First-principles data

ωB97X-D3(BJ) gives the reactant complex of the gas-phase ligand exchange NbF5 + Al(C2H5)3 → Nb(C2H5)F4 + Al(C2H5)2F (singlet) a r_Nb–F (bond cleaved in the reaction) of 1.94 Å, a Mayer bond order (MBO) of the Nb–F bond cleaved during the reaction of 0.64, a r_Al–C (bond cleaved in the reaction) of 1.99 Å, a Mayer bond order (MBO) of the Al–C bond cleaved during the reaction of 0.95, a r_Nb–C (bond formed during the reaction) of 3.69 Å and a niobium-carbon bond order from Mayer analysis for the bond that the reaction forms of 0.00.

ωB97X-D3(BJ) predicts that NbF₅ + SiF₂ → Nb(SiF₃)F₄ (insertion, gas phase) has a d(Nb-F) for the reacting bond of reactant 1 of 1.87 Å, a Mayer bond order (MBO) of the reactive Nb–F bond in the first reactant of 0.93 and a Nb partial charge in the first reactant (Hirshfeld scheme) of 1.16 e.

ωB97X-D3(BJ) predicts that the NbF₅ + Si₂H₆ → NbHF₄ + SiH₃SiH₂F ligand-exchange transition state in the gas phase (reaction path with spin multiplicity 1) has an interatomic distance R(Nb-F) of the cleaving bond of 2.07 Å, a Mayer bond order of the breaking Nb–F bond of 0.41, an interatomic distance R(Si-H) of the cleaving bond of 1.70 Å, a Mayer bond order of the breaking Si–H bond of 0.42, a bond-forming Nb···H distance of 1.87 Å and a BO_Mayer(Nb–H) of the forming bond of 0.53.

ωB97X-D3(BJ) predicts that the vapor-phase conversion of NbF₅ to Nb(N(CH₃)₂)F₄ by ligand exchange with SiH₃N(CH₃)₂ (byproduct SiH₃F) has a d(Nb-F) for the reacting bond of reactant 1 of 1.87 Å, a Mayer bond order (MBO) of the reactive Nb–F bond in the first reactant of 0.93, a Nb partial charge in the first reactant (Hirshfeld scheme) of 1.16 e, a reacting Si-N bond distance in reactant 2 of 1.72 Å, a second-reactant Mayer bond order for the Si–N bond that undergoes reaction of 1.11 and a Hirshfeld charge on Si in the second reactant of 0.34 e.

ωB97X-D3(BJ) gives the abstraction NbF₅(g) + SiH₃(g) → NbF₄(g) + SiH₃F(g) a d(Nb-F) for the reacting bond of reactant 1 of 1.87 Å, a Mayer bond order (MBO) of the reactive Nb–F bond in the first reactant of 0.93 and a Nb partial charge in the first reactant (Hirshfeld scheme) of 1.16 e.

ωB97X-D3(BJ) gives the product-complex minimum on the gas-phase potential energy surface for the protolysis NbF₅ + HCl → NbClF₄ + HF (singlet spin state) a r_Nb–F (bond cleaved in the reaction) of 2.39 Å, a Mayer bond order (MBO) of the Nb–F bond cleaved during the reaction of 0.23, a r_H–Cl (bond cleaved in the reaction) of 2.44 Å, a Mayer bond order (MBO) of the H–Cl bond cleaved during the reaction of 0.04, a r_Nb–Cl (bond formed during the reaction) of 2.35 Å and a niobium-chlorine bond order from Mayer analysis for the bond that the reaction forms of 0.97.